Computed values

the (101) Sc<sub>4</sub>ZrNi<sub>5</sub> surface (space group P4/mmm, tetragonal) (6.1 Å film) was studied in HSE12s, where its density of states within about 0.2 eV of the Fermi level equals 0.502 states/eV per atom.